crystal & space group & case & theory & remark & energy of formation [eV] \\
\hline
TlInS2-II & R-3m & neutral In-on-Tl antisite, 28-atom cell, from the pure elements & PBEsol & - & 0.30 \\
AgGa$_{2}$ & P4/mmm & neutral interstitial H (H$_{i}$), 24-atom simulation cell, Ga-rich chemical potentials & MACE-MPA-0 (machine-learned potential) & - & 0.63 \\
TiSiC$_{2}$ & P3m1 & neutral antisite Si on the Ti sublattice (Si$_{Ti}$) (site 2 of 2), 32-atom host supercell, chemical potentials taken from the elemental phases & PBEsol & doubtful: it includes the strain energy of another functional's geometry & 0.29 \\
TiMnPd$_{2}$Sb$_{2}$ & R3m & neutral vacancy on the Sb sublattice (V$_{Sb}$) (site 2 of 2), 24-atom host supercell, chemical potentials taken from the elemental phases & LDA & - & 3.82 \\
Ga$_{3}$AlP$_{4}$ & Pmm2 & neutral native Ga interstitial (Ga$_{i}$), 32-atom host supercell, chemical potentials taken from the elemental phases & PET-OMat-S (machine-learned potential) & - & 3.11 \\
Li$_{4}$TiO$_{4}$ (lithium orthotitanate) & Cmcm & neutral vacancy on the Ti sublattice (V$_{Ti}$), 36-atom host supercell, chemical potentials taken from the elemental phases & PBE & - & 15.30 \\
TaNbO$_{5}$ & Pmm2 & neutral antisite Nb on the Ta sublattice (Nb$_{Ta}$), 28-atom host supercell, chemical potentials taken from the elemental phases & PBE & - & 0.52 \\
CoNiSi4 & P-1 & neutral Ni vacancy, 36-atom cell, from the pure elements & PBEsol & - & 2.58 \\